hydroxylated wurtzite ZnO(0001) with a bridging OH density of 5.6 × 10¹⁴ cm⁻², surface Zn atom (bonded to 4 O, and to O of the adsorbate; 1.1 Å below the adsorbate-free surface's top heavy atom) beside reacted acetic acid (split into C2H3O2 (on Zn) and H (on O)), coverage 0.92 × 10¹⁴ cm⁻²
functional: r2SCAN on r2SCAN+rVV10 geometries
remark: the slab has an unscreened polarization field; other products may be lower
ground-state partial charge on Zn from Bader analysis: 1.34 e
Bader charge on Zn in the core-hole state, including the charge of the hole: 1.93 e

bare non-crystalline InGaZnO4, surface Zn atom (bonded to 3 O, and to N of the adsorbate; 1.6 Å below the adsorbate-free surface's top heavy atom) beside reacted SiH(NMe2)3 (split into C6H18N3Si (on O and Zn) and H (on Ga)), coverage 0.86 × 10¹⁴ cm⁻²
functional: r2SCAN on r2SCAN+rVV10 geometries
remark: one small patch, and a learned potential made the glass; other products may be lower
ground-state partial charge on Zn from Bader analysis: 1.28 e
Bader charge on Zn in the core-hole state, including the charge of the hole: 1.85 e